## hexagonal TiCo3 (space group P63/mmc), (0001) surface, d_slab = 18.5 Å
PBEsol results
surface energy: 2.61 J/m2

## Sc4Ag2CuAl (space group R-3m), (11-20) surface, 4.7 Å film
r2SCAN results
surface energy: 1.30 J/m2

## tetragonal ScHfTaO6 (space group P42nm), (100) surface, d_slab = 4.8 Å
MACE-MPA-0 (machine-learned potential) results
surface energy: 1.01 J/m2

## orthorhombic RhPt5 (space group Cmmm), (100) surface, d_slab = 7.8 Å
HSE12 results
remark: doubtful: it includes the strain energy of another functional's geometry
surface energy: 2.05 J/m2